First-principles data

Compound  Space group  Theory  Remark  Energy of mixing from HfWN2 and HfMoN2 in the P-6m2 structure [meV/atom]
Hf3MoW2N6  R32  BEEF-vdW  doubtful: the cell and its end members may not have kept one structure  -6.587